MnAg$_{3}$P$_{2}$O$_{8}$ in P$\bar{1}$, #2, neutral vacancy on the O sublattice (site 4 of 4), 42-atom supercell | HSE06 hybrid DFT | average nearest-neighbor outward relaxation at the defect site 0.044 Å | max. displacement of host atoms 1.166 Å
Na$_{4}$BrI$_{3}$ in Pm$\bar{3}$m, #221, neutral Na antisite on the Br site, 32-atom supercell | r2SCAN meta-GGA | average nearest-neighbor outward relaxation at the defect site 0.252 Å | max. displacement of host atoms 0.252 Å
La$_{6}$CaTe$_{8}$ in I4/mmm, #139, neutral Ca antisite on the La site, 30-atom supercell | r2SCAN meta-GGA | average nearest-neighbor outward relaxation at the defect site -0.039 Å | max. displacement of host atoms 0.051 Å
Al$_{5}$Cu$_{2}$CoRu$_{2}$ in P4mm, #99, neutral Co antisite on the Cu site (next to 8 Al, 5 Cu and 1 Ru), 40-atom supercell | r2SCAN meta-GGA | average nearest-neighbor outward relaxation at the defect site -0.021 Å | max. displacement of host atoms 0.057 Å
V3Mo5N8 in P2/m, neutral N vacancy (site 2 of 4), 32-atom cell | r2SCAN meta-GGA | average nearest-neighbor outward relaxation at the defect site 0.009 Å | max. displacement of host atoms 0.073 Å
LaK$_{2}$RbI$_{6}$ in R3, #146, neutral La antisite on the K site (site 2 of 2), 30-atom supercell | r2SCAN meta-GGA | average nearest-neighbor outward relaxation at the defect site -0.244 Å | max. displacement of host atoms 0.420 Å
Cu$_{2}$GeTe$_{3}$ in Fdd2, #43, neutral vacancy on the Ge sublattice, 24-atom supercell | r2SCAN meta-GGA | average nearest-neighbor outward relaxation at the defect site -0.139 Å | max. displacement of host atoms 0.241 Å
Cs2BrClF2 in I4mm, neutral Cl vacancy, 30-atom cell | r2SCAN meta-GGA | average nearest-neighbor outward relaxation at the defect site -0.030 Å | max. displacement of host atoms 0.091 Å
Al$_{6}$Ga$_{3}$Zn$_{2}$ in R$\bar{3}$m, #166, neutral vacancy on the Zn sublattice, 44-atom supercell | r2SCAN meta-GGA | average nearest-neighbor outward relaxation at the defect site -0.045 Å | max. displacement of host atoms 0.116 Å
ZnMgSSe in P6$_{3}$mc, #186, neutral Mg antisite on the Zn site, 32-atom supercell | r2SCAN meta-GGA | average nearest-neighbor outward relaxation at the defect site 0.068 Å | max. displacement of host atoms 0.094 Å
Cd$_{4}$SeTe$_{3}$ in Pm, #6, neutral Cd antisite on the Te site (site 3 of 6), 32-atom supercell | r2SCAN meta-GGA | average nearest-neighbor outward relaxation at the defect site -0.004 Å | max. displacement of host atoms 0.270 Å
NaBH$_{3}$ in P$\bar{1}$, #2, neutral vacancy on the H sublattice (site 3 of 3), 60-atom supercell | HSE06 hybrid DFT | average nearest-neighbor outward relaxation at the defect site 0.156 Å | max. displacement of host atoms 0.156 Å